Simulation summary

crystal	system	functional	remark	I-Hf distance in the product between the atoms that were meant to bond [Å]
a-HfO2 with an areal fluorine density of 6.7×10¹⁴ cm⁻²	ligand transfer F* + HI → I* + HF, which hands I to a top Hf atom (originally bonded to 5 F and 1 O), cell area 1.19 nm²	r²SCAN+rVV10	one patch of a glass that a learned potential made; the surface is metastable, as it has a lower form	3.51